First-principles data

WC gives GdNi5 (#191) a density of states within about 0.4 eV of the Fermi level of 1.215 states/eV per atom, a spin polarisation near the Fermi level of -17.62 % and a largest spin moment on one atom of 6.893 μB.
PBE predicts that an Ag_Pt center (next to 2 Co, 2 Pt and 6 Si) in CoPt2NiSi4 (#6) (+0.5% biaxial strain in the (001) plane (indexed on the ordered cell), 12.5% Ag doping) has a density of states within about 0.4 eV of the Fermi level of 0.289 states/eV per atom.
PBE gives Ga2Al2N3As (#156) a density of states within about 0.4 eV of the Fermi level of 0.152 states/eV per atom.
PBEsol gives a Se_N center in titanium mononitride (1/16 substitution) a density of states within about 0.4 eV of the Fermi level of 0.415 states/eV per atom.
r2SCAN gives a Sn_As center (4-fold site) in YCuAs2 (#129) (1/16 substitution) a density of states within about 0.4 eV of the Fermi level of 0.289 states/eV per atom.
PBE gives Sr3Ca5 (#139) a density of states within about 0.4 eV of the Fermi level of 1.232 states/eV per atom, a shear modulus (Hill average) of 7.15 GPa, a Young's modulus (Hill average) of 18.46 GPa, an energy of mixing from Sr and Ca in the Fm-3m structure of 19.14 meV/atom, a Poisson's ratio (Hill average) of 0.291 and a longitudinal speed of sound in a polycrystal of 3.433 km/s.
rSCAN gives GeSi2C2Sn (#119) a density of states within about 0.4 eV of the Fermi level of 0.088 states/eV per atom.
PBEsol predicts that an Ag_Cu center in CuBi2 (#140) (1/8 substitution) has a density of states within about 0.4 eV of the Fermi level of 0.483 states/eV per atom.
revPBE predicts that ruthenium metal has a density of states within about 0.4 eV of the Fermi level of 0.849 states/eV per atom.
PBEsol predicts that a Cl_O center in layered LiTiO2 (1/14 substitution) has a density of states within about 0.4 eV of the Fermi level of 0.372 states/eV per atom.
SCAN gives In substituting for Mg (16-fold site) in Mg16ScAl12 (I-43m) (1 in 16) a density of states within about 0.4 eV of the Fermi level of 0.379 states/eV per atom.
r2SCAN predicts that anatase-type iridium dioxide has a density of states within about 0.4 eV of the Fermi level of 0.511 states/eV per atom.